Calculated properties

| Compound | Space group | System | Functional | Remark | Result |
|---|---|---|---|---|---|
| GaAlNP | No. 25 | - | LDA | - | DOS near EF (about ±0.4 eV) 0.052 states/eV per atom |
| ordered Sn₀.₁₂₅Ge₀.₆₂₅Si₀.₂₅ | No. 156 | phosphorus replacing silicon (PSi) (site 2 of 2), 1 in 8 | LDA | - | DOS near EF (about ±0.4 eV) 0.133 states/eV per atom |
| PtPdSi2 | P21/m | under -3% of biaxial strain in the (010) plane (on the ordered crystal's own axes) | GGA-PBEsol | - | DOS near EF (about ±0.4 eV) 0.232 states/eV per atom |
| Si₂CGe | No. 160 | - | PBEsol+D3(BJ) | - | DOS near EF (about ±0.4 eV) 0.116 states/eV per atom |
| TiNbAlC | No. 164 | tungsten replacing titanium (WTi), 1 in 8 | r²SCAN | - | DOS near EF (about ±0.4 eV) 0.343 states/eV per atom |
| NbSSe | No. 164 | arsenic replacing selenium (AsSe), 1 in 8 | PBE+D3(BJ) | - | DOS near EF (about ±0.4 eV) 0.725 states/eV per atom |
| WSiC₂ | No. 160 | - | GGA-PBEsol | - | DOS near EF (about ±0.4 eV) 0.407 states/eV per atom |
| ordered Hf₀.₅Ti₀.₅Si | No. 31 | - | WC | - | DOS near EF (about ±0.4 eV) 0.349 states/eV per atom |
| TaSi₂ | No. 151 | antimony replacing silicon (SbSi), 1 in 18 | GGA-PBE | - | DOS near EF (about ±0.4 eV) 0.304 states/eV per atom |
| FeCoPd | No. 156 | - | GGA-PBEsol | - | DOS near EF (about ±0.4 eV) 1.171 states/eV per atom; DOS spin polarization near EF -58.33 %; largest on-site spin moment 2.703 μB |
| KPb₂ | No. 227 | neutral lead self-interstitial (Pbᵢ), 24-atom cell | PBEsol+D3(BJ) | doubtful | DOS near EF (about ±0.4 eV) 0.384 states/eV per atom |
| L12 ScPt₃ | No. 221 | - | GGA-PBEsol | - | DOS near EF (about ±0.4 eV) 0.599 states/eV per atom |
| InPbAl4 | P2/m | - | LDA | - | DOS near EF (about ±0.4 eV) 0.443 states/eV per atom; enthalpy of mixing ΔH_mix from the P3̄m1 end members InAl₂ and PbAl₂ 9.386 meV per atom |
| NbMo₃CN₃ | No. 156 | neutral vacant nitrogen site (VN) (site 1 of 3), 32-atom cell | LDA | - | DOS near EF (about ±0.4 eV) 0.439 states/eV per atom |
| HfZr2N3 | I4/mmm | C substituting for N (next to 4 Hf and 2 Zr), 6.67% C | TPSS | - | DOS near EF (about ±0.4 eV) 0.296 states/eV per atom |
| Co₃Pd | No. 25 | silver replacing palladium (AgPd), 1 in 8 | LDA | - | DOS near EF (about ±0.4 eV) 0.948 states/eV per atom; DOS spin polarization near EF -56.93 %; total magnetic moment per cell 42.04 μB; largest on-site spin moment 1.722 μB |